Simulation summary

With HSE06 ΔSCF on r2SCAN+rVV10 geometries, we obtain for a surface Zn atom (bonded to 2 F and O, and to Cl of the adsorbate; 1.4 Å below the adsorbate-free surface's top heavy atom) beside intact adsorbed HfCl4 on fluorinated wurtzite ZnO(10-10), with 11.9 F per nm² (coverage 0.75 per nm²) (remark: its lab check passed, but had no case like this; the surface is metastable, as it has a lower form; at best metastable, as a reacted form is lower; a bond of the surface opens) a Zn 2p3/2 core-level shift with respect to the substrate line of 1.27 eV.